| Formula | Symmetry | Theory | Total magnetic moment per atom [μB/atom] |
|---|---|---|---|
| TlNiNpS<sub>3</sub> | P2<sub>1</sub>/m | r2SCAN | 0.00 |